Ti2VAl in Fm-3m by r2SCAN → unscreened Drude plasma frequency ħω_p 2.83 eV, ħω of the lowest plasmon 16.84 eV, solar absorptivity of the opaque material 47 %, light transmittance τ<sub>v</sub> of a 10 nm layer 20 %, absorptive part ε<sub>2</sub> of the interband dielectric function averaged from 800 to 2500 nm 27
Tl<sub>2</sub>Hg<sub>2</sub>ZrI<sub>6</sub> in C2/m by r2SCAN+rVV10 → NN Zr–I separation 2.87 Å, NN Tl–I separation 3.38 Å, NN Hg–I separation 3.63 Å
CoReF6 in R-3 by HSE06 → maximum absolute site-projected moment within Co spheres 2.65 μB, maximum absolute site-projected moment within Re spheres 1.51 μB
Au4InSb in P2/c by r2SCAN → density of states at the Fermi level with spin-orbit coupling 0.34 per eV per atom